Calculations on MgSnPAs in I2₁2₁2₁, #24 (keeping the CdSnPAs lattice) with r2SCAN yield a theoretical band-gap energy of 1.26 eV.